Calculated properties

According to r2SCAN+U, Co2RbF7 (Amm2) has a density ρ of 3.68 g cm⁻³ and an energy above the convex hull of competing phases of 31 meV per atom.

According to r2SCAN+rVV10, HfCd2F8 (I-42m) has a density ρ of 6.36 g cm⁻³, an energy above the convex hull of competing phases of 16 meV per atom and a cohesive energy (E_coh) of 4.73 eV per atom.

According to r2SCAN+U, FeLiO2 (R-3m) has a density ρ of 4.78 g cm⁻³. Experiment gives FeLiO2 (cubic, Fm-3m) a density of 4.368 g/cm³ (single crystal).

At the DFT-r2SCAN level, IrNiP (P4/nmm) shows a density ρ of 12.97 g cm⁻³, a cohesive energy (E_coh) of 5.48 eV per atom and a Fermi-level density of states of 0.086 per eV per atom.